First-principles data

formula  system  theory  remark  equilibrium charge state over the entire bandgap of amorphous InGa3Zn2O8 [e]
H_i near the a-HfO2/a-InGa3Zn2O8 interface  0.9 Å into the amorphous InGa3Zn2O8 from interface 2, bonded to 1 O at charge +1, bonded to 1 Hf + 2 Zn at charge -1  DFT-r2SCAN  one site in one model; shallow levels aren't counted  1